bare W(110), dichlorobis(cyclopentadienyl)hafnium adsorbed on a full inhibitor layer of bis(dimethylamino)dimethylsilane (bound by SiMe2(NMe2)2 → SiC4H12N* + C2H6N*; 1.3 per nm²), 1.48 nm² cell by transition-state theory on optB88-vdW//r²SCAN+rVV10 (remark: not checked against measurements; the inhibitors move aside, over an unknown barrier; with estimated vibrations) => log10 k_des (k_des in s⁻¹) for desorption of the intact molecule at 150 °C 12.6
gaseous WCl5(NH2), name: amidopentachlorotungsten by PBE0-D3(BJ)//ωB97X-D3(BJ) (remark: not checked against measurements) => ionisation energy (vertical) 10.06 eV, adiabatic ionization potential 9.30 eV, VEA 3.45 eV, adiabatic electron affinity 3.70 eV, vertical electron detachment energy of the anion 3.88 eV